Relaxed structures from a DFT study of the etch step HF(g) → F (on 1 Al) + H (on 1 O) (HF splitting its H-F bond, starting over Al and O) on hydroxylated α-Al2O3(1-102), with 4.1 terminal OH and 4.1 bridging OH per nm²

They can include metastable forms, forms that only their symmetry keeps from distorting, and reference structures, such as a clean host or a free molecule. Many lattices were held, and may come from another functional. Learned potentials proposed many of the starting structures, and made any amorphous part.

A slab (60 Al, 1 F, 21 H and 100 O atoms), relaxed in r2SCAN+rVV10 with the first 65 atoms held:
182
Lattice="10.7983 0 0 0.6738 11.2722 0 0 0 27.5" pbc="T T F"
H 9.309 0.597 6
H 5.128 2.852 6.002
H 0.938 5.106 6
H 7.551 7.364 6.001
H 3.372 9.616 6.002
O 9.184 0.006 6.743
O 5 2.26 6.744
O 0.815 4.515 6.743
O 7.428 6.771 6.744
O 3.245 9.024 6.744
H 6.199 1.309 7.363
H 2.016 3.564 7.362
H 8.631 5.818 7.363
H 4.444 8.073 7.362
H 11.059 10.328 7.363
O 6.59 0.655 8.027
O 2.406 2.909 8.026
O 9.019 5.164 8.027
O 4.834 7.418 8.027
O 0.65 9.673 8.026
O 1.939 0.255 8.116
O 8.552 2.51 8.116
O 4.368 4.764 8.116
O 10.981 7.018 8.116
O 6.796 9.273 8.116
Al 8.48 0.653 8.254
Al 4.296 2.907 8.255
Al 10.91 5.162 8.255
Al 6.725 7.416 8.255
Al 2.541 9.671 8.255
Al 1.013 1.689 8.575
Al 7.627 3.944 8.575
Al 3.443 6.198 8.575
Al 10.056 8.452 8.575
Al 5.872 10.707 8.576
O 10.252 0.896 9.113
O 4.387 1.123 9.067
O 6.068 3.15 9.114
O 0.202 3.378 9.067
O 1.883 5.405 9.114
O 6.816 5.633 9.067
O 8.497 7.659 9.114
O 2.631 7.887 9.067
O 4.312 9.914 9.114
O 9.245 10.141 9.067
Al 2.867 0.288 9.807
Al 9.481 2.543 9.807
Al 5.297 4.797 9.807
Al 1.112 7.052 9.807
Al 7.726 9.306 9.807
Al 6.195 1.466 9.877
Al 2.01 3.721 9.877
Al 8.624 5.976 9.878
Al 4.439 8.23 9.877
Al 11.053 10.484 9.877
O 7.992 1.322 10.22
O 1.82 1.793 10.235
O 3.807 3.576 10.22
O 8.433 4.047 10.235
O 10.421 5.831 10.22
O 4.249 6.301 10.235
O 6.236 8.085 10.22
O 10.862 8.556 10.235
O 2.051 10.34 10.22
O 6.678 10.811 10.236
O 10.093 2.152 11.539
O 5.914 4.406 11.536
O 1.726 6.663 11.535
O 8.338 8.923 11.539
O 4.149 11.172 11.535
O 5.495 1.721 11.554
O 1.305 3.973 11.557
O 7.924 6.234 11.557
O 3.737 8.487 11.557
O 10.349 10.739 11.559
Al 8.59 0.925 11.902
Al 1.108 2.06 11.931
Al 4.401 3.174 11.9
Al 7.724 4.313 11.931
Al 11.02 5.434 11.901
Al 3.535 6.566 11.929
Al 6.829 7.69 11.899
Al 10.15 8.827 11.929
Al 2.65 9.947 11.905
Al 5.954 11.082 11.92
O 7.095 0.101 12.643
O 1.229 0.349 12.614
O 2.911 2.345 12.628
O 7.846 2.599 12.621
O 9.527 4.6 12.627
O 3.661 4.849 12.604
O 5.341 6.857 12.621
O 10.275 7.114 12.606
O 1.154 9.114 12.63
O 6.09 9.372 12.614
Al 3.017 0.639 13.33
Al 6.361 1.768 13.342
Al 9.664 2.886 13.311
Al 2.163 4.019 13.339
Al 5.467 5.142 13.298
Al 8.787 6.283 13.328
Al 1.284 7.399 13.306
Al 4.589 8.538 13.334
Al 7.894 9.656 13.308
Al 11.216 10.787 13.344
O 4.841 0.55 13.672
O 9.445 0.969 13.684
O 0.67 2.784 13.707
O 5.271 3.219 13.679
O 7.28 5.058 13.693
O 1.079 5.483 13.674
O 3.091 7.304 13.694
O 7.694 7.745 13.677
O 9.701 9.562 13.707
O 3.507 9.996 13.686
O 2.366 0.892 15.042
O 8.931 3.148 14.996
O 2.764 3.626 15.01
O 4.748 5.407 14.978
O 9.382 5.885 15.012
O 0.572 7.663 14.997
O 5.198 8.127 15.003
O 7.166 9.941 15.023
O 1.005 10.399 15.028
O 6.935 1.335 15.081
Al 4.537 3.474 15.349
Al 6.973 7.97 15.342
Al 5.378 0.15 15.359
Al 8.768 1.223 15.37
Al 7.911 4.674 15.414
Al 0.387 5.737 15.361
Al 3.701 6.91 15.421
Al 10.339 9.165 15.426
Al 2.831 10.296 15.398
Al 1.324 2.369 15.455
O 4.726 1.786 16.118
O 6.387 3.853 16.129
O 0.508 4.054 16.115
O 7.124 6.31 16.12
O 2.936 8.563 16.123
O 9.517 10.813 16.142
O 10.551 1.563 16.17
O 2.185 6.078 16.161
O 8.793 8.321 16.151
O 4.654 10.548 16.162
Al 9.761 3.258 16.647
Al 5.556 5.512 16.631
Al 8.015 9.943 16.638
Al 1.382 7.767 16.667
Al 3.195 0.999 16.946
Al 6.474 2.161 16.911
Al 2.274 4.294 16.987
Al 8.897 6.539 16.98
Al 4.673 8.778 16.992
Al 11.329 11.047 16.993
O 2.188 2.46 17.124
O 8.82 4.686 17.11
O 4.638 6.937 17.09
O 11.226 9.192 17.113
O 8.339 2.035 17.19
O 4.181 4.285 17.178
O 10.781 6.545 17.203
O 2.399 11.019 17.212
O 6.404 0.154 17.265
O 6.594 8.824 17.253
H 4.628 3.645 17.843
H 5.674 0.014 17.901
H 8.723 1.398 17.881
H 0.387 5.892 17.873
H 6.998 8.14 17.895
H 2.794 10.327 17.861
O 9.914 0.438 18.48
F 3.993 0.698 18.471
O 5.81 2.745 18.459
O 1.566 4.975 18.48
O 8.184 7.213 18.476
O 3.863 9.299 18.493
H 5.306 2.106 18.975
H 4.313 9.894 19.098
H 8.074 6.651 19.245
H 1.475 4.427 19.26
H 10.568 11.194 19.287

A slab (60 Al, 1 F, 21 H and 100 O atoms), relaxed in r2SCAN+rVV10 with the first 65 atoms held:
182
Lattice="10.7983 0 0 0.6738 11.2722 0 0 0 27.5" pbc="T T F"
H 9.309 0.597 6
H 5.128 2.852 6.002
H 0.938 5.106 6
H 7.551 7.364 6.001
H 3.372 9.616 6.002
O 9.184 0.006 6.743
O 5 2.26 6.744
O 0.815 4.515 6.743
O 7.428 6.771 6.744
O 3.245 9.024 6.744
H 6.199 1.309 7.363
H 2.016 3.564 7.362
H 8.631 5.818 7.363
H 4.444 8.073 7.362
H 11.059 10.328 7.363
O 6.59 0.655 8.027
O 2.406 2.909 8.026
O 9.019 5.164 8.027
O 4.834 7.418 8.027
O 0.65 9.673 8.026
O 1.939 0.255 8.116
O 8.552 2.51 8.116
O 4.368 4.764 8.116
O 10.981 7.018 8.116
O 6.796 9.273 8.116
Al 8.48 0.653 8.254
Al 4.296 2.907 8.255
Al 10.91 5.162 8.255
Al 6.725 7.416 8.255
Al 2.541 9.671 8.255
Al 1.013 1.689 8.575
Al 7.627 3.944 8.575
Al 3.443 6.198 8.575
Al 10.056 8.452 8.575
Al 5.872 10.707 8.576
O 10.252 0.896 9.113
O 4.387 1.123 9.067
O 6.068 3.15 9.114
O 0.202 3.378 9.067
O 1.883 5.405 9.114
O 6.816 5.633 9.067
O 8.497 7.659 9.114
O 2.631 7.887 9.067
O 4.312 9.914 9.114
O 9.245 10.141 9.067
Al 2.867 0.288 9.807
Al 9.481 2.543 9.807
Al 5.297 4.797 9.807
Al 1.112 7.052 9.807
Al 7.726 9.306 9.807
Al 6.195 1.466 9.877
Al 2.01 3.721 9.877
Al 8.624 5.976 9.878
Al 4.439 8.23 9.877
Al 11.053 10.484 9.877
O 7.992 1.322 10.22
O 1.82 1.793 10.235
O 3.807 3.576 10.22
O 8.433 4.047 10.235
O 10.421 5.831 10.22
O 4.249 6.301 10.235
O 6.236 8.085 10.22
O 10.862 8.556 10.235
O 2.051 10.34 10.22
O 6.678 10.811 10.236
O 10.092 2.15 11.539
O 5.91 4.407 11.536
O 1.727 6.662 11.536
O 8.337 8.924 11.538
O 4.156 11.171 11.536
O 5.492 1.718 11.559
O 1.307 3.974 11.555
O 7.921 6.236 11.555
O 3.738 8.486 11.557
O 10.35 10.741 11.558
Al 8.586 0.925 11.906
Al 1.104 2.061 11.929
Al 4.405 3.178 11.899
Al 7.722 4.314 11.93
Al 11.014 5.43 11.9
Al 3.536 6.569 11.928
Al 6.837 7.699 11.904
Al 10.145 8.825 11.927
Al 2.646 9.94 11.9
Al 5.967 11.077 11.927
O 7.094 0.096 12.645
O 1.232 0.347 12.609
O 2.913 2.349 12.626
O 7.838 2.597 12.613
O 9.522 4.599 12.616
O 3.662 4.855 12.607
O 5.341 6.862 12.627
O 10.275 7.111 12.603
O 1.157 9.113 12.63
O 6.092 9.372 12.622
Al 3.035 0.637 13.298
Al 6.354 1.767 13.344
Al 9.652 2.885 13.307
Al 2.168 4.024 13.333
Al 5.468 5.147 13.302
Al 8.78 6.287 13.326
Al 1.28 7.393 13.302
Al 4.602 8.529 13.337
Al 7.897 9.658 13.339
Al 11.208 10.793 13.336
O 4.846 0.54 13.697
O 9.442 0.972 13.694
O 0.665 2.794 13.698
O 5.265 3.223 13.682
O 7.274 5.059 13.688
O 1.078 5.478 13.677
O 3.09 7.306 13.699
O 7.692 7.747 13.682
O 9.713 9.555 13.694
O 3.517 9.992 13.678
O 2.334 0.905 14.996
O 8.941 3.165 14.971
O 2.76 3.63 15.019
O 4.741 5.415 14.988
O 9.38 5.874 14.995
O 0.569 7.657 14.992
O 5.193 8.147 15.023
O 1.027 10.397 15.017
O 6.926 1.345 15.064
O 7.22 9.928 15.062
Al 5.464 0.122 15.395
Al 8.742 1.231 15.407
Al 1.27 2.415 15.433
Al 4.555 3.487 15.358
Al 7.911 4.68 15.408
Al 0.362 5.723 15.359
Al 3.695 6.908 15.424
Al 7.006 8.023 15.379
Al 10.302 9.138 15.412
Al 2.832 10.245 15.354
O 4.715 1.799 16.141
O 6.371 3.861 16.125
O 0.487 4.041 16.136
O 7.118 6.319 16.121
O 8.82 8.285 16.145
O 2.936 8.563 16.125
O 9.561 10.798 16.106
O 10.581 1.552 16.17
O 2.172 6.076 16.165
O 4.635 10.6 16.174
Al 3.138 1.024 16.646
Al 5.563 5.528 16.638
Al 9.691 3.234 16.665
Al 1.37 7.757 16.651
Al 11.356 11.03 16.849
Al 6.559 2.158 16.913
Al 8.124 9.905 16.873
Al 2.266 4.297 16.984
Al 8.866 6.536 17.007
Al 4.71 8.776 16.962
O 8.362 2.029 17.146
O 2.209 2.444 17.121
O 8.801 4.696 17.099
O 4.61 6.935 17.111
O 11.257 9.199 17.1
O 6.365 0.163 17.176
O 4.174 4.289 17.196
O 10.766 6.55 17.218
O 6.581 8.768 17.201
O 2.419 11.062 17.2
H 4.559 3.629 17.852
H 0.365 5.893 17.879
H 6.971 8.083 17.863
H 2.815 10.41 17.866
H 5.833 0.014 17.97
H 9.238 1.012 18.17
O 9.896 0.311 18.482
O 5.732 2.549 18.456
O 1.582 4.961 18.492
O 8.069 7.093 18.503
O 4.058 9.493 18.471
F 8.662 9.854 18.525
H 9.972 10.84 18.754
H 8.546 7.733 19.042
H 6.26 2.845 19.202
H 1.48 4.397 19.26
H 3.969 8.942 19.251

A slab (60 Al, 1 F, 21 H and 100 O atoms), relaxed in r2SCAN+rVV10 with the first 65 atoms held:
182
Lattice="10.7983 0 0 0.6738 11.2722 0 0 0 27.5" pbc="T T F"
H 9.309 0.597 6
H 5.128 2.852 6.002
H 0.938 5.106 6
H 7.551 7.364 6.001
H 3.372 9.616 6.002
O 9.184 0.006 6.743
O 5 2.26 6.744
O 0.815 4.515 6.743
O 7.428 6.771 6.744
O 3.245 9.024 6.744
H 6.199 1.309 7.363
H 2.016 3.564 7.362
H 8.631 5.818 7.363
H 4.444 8.073 7.362
H 11.059 10.328 7.363
O 6.59 0.655 8.027
O 2.406 2.909 8.026
O 9.019 5.164 8.027
O 4.834 7.418 8.027
O 0.65 9.673 8.026
O 1.939 0.255 8.116
O 8.552 2.51 8.116
O 4.368 4.764 8.116
O 10.981 7.018 8.116
O 6.796 9.273 8.116
Al 8.48 0.653 8.254
Al 4.296 2.907 8.255
Al 10.91 5.162 8.255
Al 6.725 7.416 8.255
Al 2.541 9.671 8.255
Al 1.013 1.689 8.575
Al 7.627 3.944 8.575
Al 3.443 6.198 8.575
Al 10.056 8.452 8.575
Al 5.872 10.707 8.576
O 10.252 0.896 9.113
O 4.387 1.123 9.067
O 6.068 3.15 9.114
O 0.202 3.378 9.067
O 1.883 5.405 9.114
O 6.816 5.633 9.067
O 8.497 7.659 9.114
O 2.631 7.887 9.067
O 4.312 9.914 9.114
O 9.245 10.141 9.067
Al 2.867 0.288 9.807
Al 9.481 2.543 9.807
Al 5.297 4.797 9.807
Al 1.112 7.052 9.807
Al 7.726 9.306 9.807
Al 6.195 1.466 9.877
Al 2.01 3.721 9.877
Al 8.624 5.976 9.878
Al 4.439 8.23 9.877
Al 11.053 10.484 9.877
O 7.992 1.322 10.22
O 1.82 1.793 10.235
O 3.807 3.576 10.22
O 8.433 4.047 10.235
O 10.421 5.831 10.22
O 4.249 6.301 10.235
O 6.236 8.085 10.22
O 10.862 8.556 10.235
O 2.051 10.34 10.22
O 6.678 10.811 10.236
O 10.098 2.152 11.536
O 5.91 4.409 11.534
O 1.724 6.669 11.539
O 8.333 8.917 11.534
O 4.153 11.17 11.539
O 5.49 1.719 11.557
O 1.31 3.98 11.556
O 7.921 6.232 11.557
O 3.735 8.485 11.559
O 10.354 10.739 11.554
Al 8.586 0.92 11.9
Al 1.109 2.059 11.931
Al 4.406 3.179 11.9
Al 7.72 4.312 11.929
Al 11.014 5.436 11.899
Al 3.537 6.573 11.929
Al 6.834 7.693 11.904
Al 10.138 8.828 11.92
Al 2.65 9.943 11.902
Al 5.966 11.077 11.931
O 7.096 0.09 12.628
O 1.232 0.345 12.621
O 2.913 2.346 12.627
O 7.845 2.595 12.604
O 9.525 4.603 12.621
O 3.661 4.859 12.606
O 5.338 6.86 12.63
O 10.275 7.118 12.614
O 1.155 9.119 12.643
O 6.087 9.366 12.614
Al 3.05 0.632 13.311
Al 6.348 1.765 13.339
Al 9.652 2.888 13.299
Al 2.173 4.029 13.328
Al 5.468 5.145 13.306
Al 8.774 6.284 13.334
Al 1.28 7.402 13.307
Al 4.602 8.533 13.344
Al 7.875 9.656 13.33
Al 11.219 10.786 13.342
O 4.854 0.53 13.707
O 9.456 0.965 13.679
O 0.666 2.803 13.693
O 5.264 3.228 13.674
O 7.275 5.05 13.693
O 1.079 5.491 13.677
O 3.087 7.307 13.707
O 7.691 7.742 13.686
O 9.699 9.568 13.672
O 3.504 9.987 13.684
O 2.317 0.894 14.995
O 6.948 1.372 15.01
O 8.933 3.153 14.978
O 2.768 3.631 15.011
O 4.757 5.409 14.997
O 9.382 5.872 15.003
O 0.552 7.687 15.022
O 5.189 8.145 15.027
O 7.224 9.91 15.042
O 0.995 10.353 15.081
Al 8.722 1.219 15.349
Al 0.358 5.716 15.342
Al 1.297 2.419 15.414
Al 4.571 3.483 15.361
Al 7.885 4.656 15.421
Al 3.726 6.91 15.425
Al 7.015 8.042 15.397
Al 10.236 9.168 15.358
Al 2.828 10.242 15.37
Al 5.508 0.114 15.455
O 10.571 1.599 16.128
O 4.692 1.8 16.113
O 0.509 4.056 16.119
O 7.12 6.309 16.124
O 2.903 8.559 16.14
O 9.584 10.804 16.118
O 6.369 3.824 16.16
O 2.179 6.067 16.15
O 8.838 8.294 16.162
O 4.611 10.581 16.17
Al 3.147 1.004 16.646
Al 9.74 3.258 16.631
Al 1.401 7.689 16.637
Al 5.566 5.513 16.667
Al 8.054 10.017 16.946
Al 11.332 11.178 16.91
Al 6.458 2.04 16.986
Al 2.284 4.285 16.979
Al 8.857 6.524 16.993
Al 4.713 8.793 16.994
O 6.373 0.206 17.124
O 2.206 2.432 17.109
O 8.823 4.683 17.09
O 4.611 6.938 17.113
O 8.366 2.031 17.178
O 4.167 4.29 17.202
O 6.582 8.765 17.212
O 2.399 11.053 17.19
O 10.779 6.569 17.252
O 11.263 9.172 17.264
H 8.813 1.391 17.843
H 4.572 3.637 17.873
H 0.387 5.885 17.894
H 6.975 8.074 17.861
H 10.534 9.03 17.901
H 2.783 10.415 17.88
O 9.996 0.49 18.459
O 5.747 2.721 18.477
O 1.57 4.959 18.475
O 8.051 7.047 18.495
O 3.969 9.456 18.479
F 8.85 9.716 18.472
H 10.172 11.123 18.98
H 8.495 7.652 19.095
H 1.449 4.396 19.242
H 5.659 2.176 19.26
H 3.947 8.943 19.288
